formula	case	functional	remark	result
Cl interstitial in a Ti3AlC(001)/monoclinic HfO2(001)/Ti3AlC(001) stack	at interface 1, 1.9 Å away from the last atomic plane of the electrode, 7.5×10¹³ cm⁻²	HSE	one site in one model; includes a false magnetism of the electrode; far spins add noise; not checked against measurements	defect formation energy, EF set by the metal electrode, μ from the total energy of the Cl2 molecule -1.20 eV
Cl at the position of one O atom in amorphous HfO2 between Ru(0001) electrodes	site in the amorphous HfO2 film with 3 Hf bonds, 8.6 Å from the electrode's outermost plane at interface 1, 10.5×10¹³ cm⁻²	LAK	one site in one model; includes a wider rearrangement of the stack; not checked against measurements	formation energy at the metal gate Fermi level, chemical potentials from Cl2 and O2 molecules 1.95 eV
Ti_Al in an amorphous-Al2O3 stack between Mo(110) electrodes carrying 6.2×10¹⁴ additional O per cm²	site in the amorphous Al2O3 film with 4 O bonds, 9.4 Å from the electrode's outermost plane at interface 2, 8.9×10¹³ cm⁻²	r²SCAN	one site in one model; not checked against measurements	formation energy at the electrode's Fermi level (against hcp Ti and fcc Al) 1.02 eV
La on Hf's site in a stack of monoclinic HfO2(010) between TiN(001) electrodes with 3.7 more O per nm²	8.4 Å from the electrode's outer plane at interface 1, in the monoclinic HfO2, at a site bonded to 7 O, 9.4×10¹³ per cm²	HSE	one site in one model; a hybrid's energy for a metal is a doubtful reference; not checked against measurements	energy to form the defect with electrons exchanged at the electrode Fermi level and atoms with dhcp lanthanum and hcp hafnium 1.38 eV